Computed values

monoclinic In<sub>2</sub>Al<sub>3</sub>Ga<sub>3</sub>N<sub>2</sub>As<sub>6</sub> in C2, #5 | PBE+D2 (remark: doubtful: it includes the strain energy of another functional's geometry) | energy of mixing from InGa3NAs3 and InAl3NAs3 in the Pmm2 structure: 2.764 meV/atom
monoclinic In<sub>2</sub>AlGa<sub>5</sub>N<sub>2</sub>As<sub>6</sub> in Cm, #8 | PBEsol0 (remark: doubtful: it includes the strain energy of another functional's geometry) | energy of mixing from InGa3NAs3 and InAl3NAs3 in the Pmm2 structure: -7.197 meV/atom